formula	space group	system	functional	density of states within about 0.4 eV of the Fermi level [states/eV per atom]
Pd3Au2In2Sn	R3m	Pt substituting for Pd (next to 4 Au, 4 In and 3 Pd), 16.7% Pt	PBEsol	0.360
orthorhombic Ba4Ag3Cu	Pmm2	neutral missing Ba atom (V_Ba) (next to 5 Ag and 2 Cu), 32-atom cell	r2SCAN	0.709
orthorhombic Zr2Ni2GeSb	Fdd2	-	r2SCAN	0.390
tetragonal Ti4MoAl3	P4/mmm	-	HSE06	0.552